Calculated properties

- monoclinic hafnium oxide (P21/c, No. 14), (Ba_Hf–F_O) defect complex, charge -3, on the O site with 3 Hf at 2.04 to 2.14 Å, atom: Hf with 1 F at 2.04 Å and 6 O at 2.11 to 2.32 Å, 2.0 Å from the defect: PBEsol ΔSCF on r²SCAN geometries (remark: such values missed their lab check, which had only other elements; the frozen core may make Hf's shifts 10 to 20% too large) Hf 4f core-level shift (CLS) referenced to the ideal bulk crystal -1.37 eV
- Ge adatom on bare RuAl(110): transition-state theory on RPBE with rev-vdW-DF2's prefactor (remark: the same calculation in r2SCAN+rVV10 missed its lab check on barriers) hopping rate per path in the second easiest direction at 25 °C 0.0062 s⁻¹, hopping rate per path in the second easiest direction at 100 °C 6.7 s⁻¹, hopping rate per path in the second easiest direction at 250 °C 19000 s⁻¹, hopping rate per path in the second easiest direction at 400 °C 1.6e+06 s⁻¹
- free-standing fluorite-type CeO2 (Fm-3m) nanosheet with (100) faces and 6 cation layers, HCl adsorbed on both faces, 1 per 29 Å² on each: HSE06 on r²SCAN+rVV10 geometries (remark: not checked against measurements; sensitive to the arrangement of H) size of the vacuum-level shift from one face to the other 0.00 eV, ionization energy shift with respect to the bare film (referenced to the bulk band edge, average of both faces) 0.66 eV
- AlH2Cl/Ni2Al3(10-11) (Al-terminated): RPBE//rev-vdW-DF2 (remark: the same calculation in rev-vdW-DF2 missed its lab check) Ead (negative = bound) -1.81 eV, reaction energy of formation from solid aluminum, gaseous HCl and gaseous H2 -2.01 eV
- the reaction Al(dmap)I2* → Al(dmap)I* + I* on Al/Ni-terminated NiAl(110), dmap: 1-dimethylamino-2-propoxide: rev-vdW-DF2 (remark: this method missed its lab check; a bond is so stretched that an adsorbate may be little more than its pieces; the barrier may be too low, as DFT didn't follow the whole path) reaction barrier measured from the adsorbed reactant 0.05 eV
- S diffusion along the coincidence interface of Cu(111) with N-terminated TiN(111), matched at 4:3 surface cells, rotated by 30°, TiN strained by -2.4% and -2.4%: RPBE (remark: the same calculation in r2SCAN missed its lab check; an idealized interface) [-101] diffusion activation energy, migration plus any defect formation 0.13 eV, [1-21] diffusion activation energy, migration plus any defect formation 0.13 eV, minimum activation energy over directions, referenced to bulk diffusion -1.15 eV, lowest grain-boundary diffusion activation energy relative to bulk, including the segregation energy -1.33 eV
- P63mc 4H-SiC with 2.78% O occupancy of the Si sublattice (1.3×10²¹ cm⁻³), neutral dopants in a periodic supercell, hexagonal site with 4 C neighbours, lattice fixed at the undoped host's r2SCAN values, site symmetry m, without spin-orbit coupling: LAK on r²SCAN geometries (remark: not checked against measurements; another form is close in energy, and other methods may prefer it) doping-induced shift of the lowest majority-spin CBM sublevel 0.093 eV, spectral weight of the lowest sublevel of the split conduction band edge (majority spin) 64 %, doping-induced conduction band edge shift ΔEc for the second split level from the bottom (majority spin) 0.286 eV, spectral weight of the second-lowest CBM-derived level (majority spin) 22 %, majority-spin doping-induced shift of the third-lowest split conduction band edge level 0.576 eV, SW of the third-lowest conduction-band-edge sublevel, majority spin 9 %
- gaseous SbOF2, name: difluorooxoantimony: binary-encounter-Bethe (BEB) theory on G0W0 levels//ωB97X-D3(BJ) (remark: this method missed its lab check) maximum total electron-impact ionization cross section 7.39 Å²
- 4H-silicon carbide, gallium on the silicon site neighboring vanadium on the silicon site, hk configuration on Si sites, total magnetic moment 1 μ_B for q = -1 and 2 μ_B for q = -2: DD-r²SCAN (remark: the pair isn't bound at some charges; such values missed their lab check) vertical transition energy for radiative electron capture, initial charge state -1 0.46 eV, E_abs for electron photoemission to the conduction band from q = -2 (vertical) 1.24 eV, vertical photoluminescence energy for hole capture at charge -2 2.26 eV, vertical optical ionization energy, hole to the valence band, initial charge state -1 3.04 eV
- surface reaction CH3CHCH3* → CH3CCH3* + H* over η2-CuAl(001) (Al/Cu termination, b < c < a setting): rev-vdW-DF2 (remark: this method missed its lab check) reaction barrier measured from the adsorbed reactant 1.58 eV
- reaction H2* → 2 H* on Al/Sc-terminated Al3Sc(111) precovered with 16.4 Al per nm², in-plane cell area 1.16 nm²: rev-vdW-DF2 (remark: this method missed its lab check on clean surfaces' barriers; the surface itself rearranges) Ea,rev (from separately adsorbed products) 1.49 eV
- amorphous In-Ga-Zn oxide (In:Ga:Zn = 3:1:1), O atom (neighbours Zn at 1.91 Å (which has 4 O), In at 2.04 Å (4 O), In at 2.11 Å (5 O); 2.33 Å from the defect) at an O vacancy (charge 0; the missing O was bonded to 2 In and 2 Zn; nearest metals Zn at 1.5 Å, In at 1.9 Å, In at 2.3 Å, Zn at 2.3 Å and Zn at 3.5 Å): r²SCAN (remark: such values missed their lab check; a learned potential made the glass; it may ionize in a larger cell) ¹⁷O quadrupolar coupling constant C_Q 5.42 MHz, quadrupole asymmetry parameter η 0.55
- the reaction Hf(CH3)(Cp)* → Hf(Cp)* + CH3* on Hf/N-terminated HfN(100): r²SCAN+rVV10//rev-vdW-DF2 (remark: this method puts whole depositions too far uphill) energy of reaction with all species adsorbed separately 0.70 eV
- perovskite CaTiO3 with 2 Bi for Ca and 2 Sc for Ti in 8 formula units, one quasi-random cell, stress-free, space group P1, pseudocubic axes a ≤ b ≤ c: PBEsol on r²SCAN+rVV10 geometries (remark: not checked against measurements) average Born effective charge of Ti along the a axis 6.45 e, bb component of the Born effective charge tensor averaged over Ti sites 6.17 e, average dynamical effective charge of titanium in the c direction 6.24 e, average Born effective charge of Sc along the a axis 3.99 e, bb component of the Born effective charge tensor averaged over Sc sites 4.53 e, average dynamical effective charge of scandium in the c direction 4.58 e
- EtOH adsorbed on bare Ge(111), with adatoms and rest atoms (2×2), non-dissociative adsorption, θ = 0.60 nm⁻²: r²SCAN+rVV10 (remark: this method missed its lab check) energy of adsorption, negative when adsorption is favorable -0.47 eV
- gaseous MoMeF4, name: tetrafluoro(methyl)molybdenum: binary-encounter-Bethe (BEB) theory on G0W0 levels//ωB97X-D3(BJ) (remark: not checked against measurements) total EI cross section (70 eV) 11.5 Å², total EI cross section (100 eV) 12.0 Å², total EI cross section (200 eV) 10.7 Å², total EI cross section (500 eV) 6.90 Å², total EI cross section (1000 eV) 4.35 Å²